Calculated properties

rev-vdW-DF2 gives the band of the Si-O stretch of OH bonded to Si (the higher in wavenumber of 2 such; one mode per cell) at the reacting site before the step Zn-O-H* + Hf(NMe2)4 → Zn-O-Hf(NMe2)3* + HNMe2 (earlier: ZnMe2 binds at O-H and loses Me as CH4, then H2O replaces the grafted group's Me with OH, releasing CH4) on α-cristobalite SiO2(101) with a single-silanol density of 4.9 nm⁻² (lateral cell size 1.6 nm²) (remark: not checked against measurements) an integrated IR absorption intensity per cell, polarised along the surface normal of 82 km/mol.